First-principles data

| Compound | Space group | System | Functional | Remark | Result |
|---|---|---|---|---|---|
| Hf2 In1 Rh5 | No. 55 | H$_{\mathrm{i}}$ center | r2SCAN | - | single-atom hydrogen binding energy in the host 0.15 eV; relaxation volume of one H interstitial 3.0 Å^3; ΔM$_{tot}$ of the cell on adding one H atom 0.00 μB |
| Co3 Ni1 | No. 194 | H$_{\mathrm{i}}$ center | r2SCAN | - | single-atom hydrogen binding energy in the host -0.16 eV; relaxation volume of one H interstitial 2.4 Å^3; ΔM$_{tot}$ of the cell on adding one H atom 0.27 μB; decrease in total magnetic moment on adding one H atom -0.27 μB |
| Ba1 Ge2 Mg6 | No. 123 | H$_{\mathrm{i}}$ center | r2SCAN | - | single-atom hydrogen binding energy in the host -0.03 eV; relaxation volume of one H interstitial -0.2 Å^3; ΔM$_{tot}$ of the cell on adding one H atom 0.00 μB |
| LaNi2ZnAl4 | Immm | interstitial H | r2SCAN | - | single-atom hydrogen binding energy in the host 0.20 eV; relaxation volume of one H interstitial 3.2 Å^3; ΔM$_{tot}$ of the cell on adding one H atom 0.00 μB |
| Al10 La1 Pd2 | No. 69 | H$_{\mathrm{i}}$ center | r2SCAN | - | single-atom hydrogen binding energy in the host -0.35 eV; relaxation volume of one H interstitial 1.8 Å^3; ΔM$_{tot}$ of the cell on adding one H atom 0.00 μB |
| Al9 Pd3 Tb2 | No. 63 | H$_{\mathrm{i}}$ center | r2SCAN | 4f moments left out | single-atom hydrogen binding energy in the host -0.42 eV; relaxation volume of one H interstitial 2.3 Å^3; ΔM$_{tot}$ of the cell on adding one H atom 0.00 μB |
| CeMn2Ge4O12 | P4/nbm | interstitial H | r²SCAN+U | may include the filling of a band | single-atom hydrogen binding energy in the host 0.35 eV |
| Pd2 Si1 | No. 189 | H$_{\mathrm{i}}$ center | r2SCAN | in a cell of 18 atoms | single-atom hydrogen binding energy in the host -0.72 eV; relaxation volume of one H interstitial 4.3 Å^3 |
| β-Nb$_{2}$C | No. 162 | H$_{\mathrm{i}}$ center | r2SCAN | - | single-atom hydrogen binding energy in the host 0.63 eV; relaxation volume of one H interstitial 0.3 Å^3; ΔM$_{tot}$ of the cell on adding one H atom 0.00 μB |
| Tb5 Te4 Tl1 | No. 87 | H$_{\mathrm{i}}$ center | r²SCAN+rVV10 | 4f moments left out | single-atom hydrogen binding energy in the host -0.18 eV; relaxation volume of one H interstitial 2.7 Å^3; ΔM$_{tot}$ of the cell on adding one H atom 0.00 μB |
| As1 Pd3 | No. 82 | H$_{\mathrm{i}}$ center | r2SCAN | - | single-atom hydrogen binding energy in the host 0.18 eV; relaxation volume of one H interstitial 3.6 Å^3; ΔM$_{tot}$ of the cell on adding one H atom 0.00 μB |
| Fe2 Pt1 | No. 141 | H$_{\mathrm{i}}$ center | r2SCAN | - | single-atom hydrogen binding energy in the host -0.07 eV; relaxation volume of one H interstitial 0.8 Å^3; ΔM$_{tot}$ of the cell on adding one H atom -0.60 μB; decrease in total magnetic moment on adding one H atom 0.60 μB |
| Ca1 Pb1 Pd1 | No. 62 | H$_{\mathrm{i}}$ center | r2SCAN | - | single-atom hydrogen binding energy in the host 0.17 eV; relaxation volume of one H interstitial 2.6 Å^3; ΔM$_{tot}$ of the cell on adding one H atom 0.00 μB |
| B2 Fe6 Ga1 | No. 71 | H$_{\mathrm{i}}$ center | r2SCAN | - | single-atom hydrogen binding energy in the host -0.10 eV; relaxation volume of one H interstitial 1.5 Å^3; ΔM$_{tot}$ of the cell on adding one H atom -0.35 μB; decrease in total magnetic moment on adding one H atom 0.35 μB |
| Ba4 Hf1 O6 | No. 167 | H$_{\mathrm{i}}$ center | r2SCAN | - | single-atom hydrogen binding energy in the host -1.50 eV; relaxation volume of one H interstitial 9.0 Å^3; ΔM$_{tot}$ of the cell on adding one H atom 1 μB |
| Cd2 Hg1 Sr1 | No. 63 | H$_{\mathrm{i}}$ center | r2SCAN | - | single-atom hydrogen binding energy in the host -0.13 eV; relaxation volume of one H interstitial 8.8 Å^3; ΔM$_{tot}$ of the cell on adding one H atom 0.00 μB |
| As1 Cu1 Zr2 | No. 11 | H$_{\mathrm{i}}$ center | r2SCAN | - | single-atom hydrogen binding energy in the host 0.76 eV; relaxation volume of one H interstitial 0.4 Å^3; ΔM$_{tot}$ of the cell on adding one H atom 0.00 μB |
| As4 Hf7 | No. 12 | H$_{\mathrm{i}}$ center | r2SCAN | - | single-atom hydrogen binding energy in the host 0.63 eV; relaxation volume of one H interstitial 2.0 Å^3; ΔM$_{tot}$ of the cell on adding one H atom -1.06 μB |
| Al1 C3 Mo2 Nb2 | No. 194 | H$_{\mathrm{i}}$ center | r2SCAN | - | single-atom hydrogen binding energy in the host -0.46 eV; relaxation volume of one H interstitial 2.7 Å^3; ΔM$_{tot}$ of the cell on adding one H atom 0.00 μB |
| Au4 Sc1 | No. 87 | H$_{\mathrm{i}}$ center | MS2 | in a cell of 10 atoms | single-atom hydrogen binding energy in the host -0.76 eV; relaxation volume of one H interstitial 3.2 Å^3 |
| Hf1 Pd6 Ti1 | No. 194 | H$_{\mathrm{i}}$ center | r2SCAN | - | single-atom hydrogen binding energy in the host -0.41 eV; relaxation volume of one H interstitial 3.2 Å^3; ΔM$_{tot}$ of the cell on adding one H atom 0.00 μB |
| Sc3Zr5N8 | R-3m | interstitial H | r2SCAN | - | single-atom hydrogen binding energy in the host -1.52 eV; relaxation volume of one H interstitial 2.8 Å^3; ΔM$_{tot}$ of the cell on adding one H atom 0.00 μB |
| Pt1 Ru2 U1 | No. 123 | H$_{\mathrm{i}}$ center | r2SCAN | - | single-atom hydrogen binding energy in the host -0.07 eV; relaxation volume of one H interstitial 2.2 Å^3; ΔM$_{tot}$ of the cell on adding one H atom 0.00 μB |
| Pd3 Sc5 | No. 123 | H$_{\mathrm{i}}$ center | r2SCAN | - | single-atom hydrogen binding energy in the host 1.06 eV; relaxation volume of one H interstitial 1.7 Å^3; ΔM$_{tot}$ of the cell on adding one H atom -0.79 μB |